SiO2 (amorphous, OH coverage 4.1 nm⁻²), reaction (O)2GaMe* + H2O → (O)2Ga(OH)* + CH4 (co-reactant's ligand exchange; following O-H* + GaMe3 → O-GaMe2* + CH4 and then O-H* + O-GaMe2* → (O)2GaMe* + CH4; the grafted Ga is bonded to two O of the surface), in-plane supercell area of 1.45 nm² | r2SCAN+rVV10 (remark: one patch of a glass that a learned potential made) | TS bond length of the new H-C bond: 1.42 Å | TS bond length of the new Ga-O bond: 1.96 Å | TS bond length of the scissile O-H bond: 1.28 Å | TS bond length of the scissile Ga-C bond: 2.12 Å | lower bound on the imaginary frequency of the transition state: 1348 cm⁻¹